| Crystal | Symmetry | Case | Functional | Remark | Volume per atom [Å3/atom] |
|---|---|---|---|---|---|
| Al7P4Sb3 | R3 | biaxially strained by -3% in the (11-20) plane | PET-OMat-S (machine-learned potential) | - | 23.4 |
| Pb4SSe2Te | P2/m | - | r2SCAN | - | 30.1 |
| Li8SnSiO8 | Amm2 | - | PET-OMAD-S+D3(BJ) (machine-learned potential) | - | 9.4 |
| Co3Zn4 | R-3m | - | r2SCAN | doubtful: the cells may differ in a second way, such as a distortion that only some of them made, so their differences needn't come from the stated change | 12.4 |
| C4H6N4O3Se2 | P-1 | biaxially strained by -1.6% in the (100) plane | rVV10 | - | 11.1 |
| CdHgS2 | R3m | +1.5% biaxial strain in the (10-10) plane | HSE06 | - | 26.1 |
| C4H20Cl6Ir2O6 | P-1 | -1.5% uniaxial strain along [100] | rVV10 | - | 11.0 |
| Ga4In3P5As2 | R3m | biaxially strained by -3% in the (0001) plane | PET-MAD-S 1.6 (machine-learned potential) | - | 22.2 |